Computed values

MACE-MPA-0 (machine-learned potential) gives hexagonal ZrTaCSn (P6₃mc) a relative energy E_rel (reference: P-3m1 ordering) of -6.017 meV/atom.

rev-vdW-DF2 predicts that trigonal Ru₂SiGe (P3m1) (remark: doubtful: it includes the strain energy of another functional's geometry) has a relative energy E_rel (reference: P-3m1 ordering) of 8.186 meV/atom.

ωB97X predicts that rhombohedral AlGaN₂ (R-3m) (remark: doubtful: it includes the strain energy of another functional's geometry) has a relative energy E_rel (reference: P-3m1 ordering) of 4.084 meV/atom.

SCAN+rVV10 predicts that orthorhombic LiScTe₂ (Pnnm) (remark: doubtful: it includes the strain energy of another functional's geometry) has a relative energy E_rel (reference: P-3m1 ordering) of 36.93 meV/atom.

r2SCAN+rVV10 predicts that monoclinic Zr₃TaC₂ (Pm) (remark: doubtful: it includes the strain energy of another functional's geometry) has a relative energy E_rel (reference: P-3m1 ordering) of -0.163 meV/atom.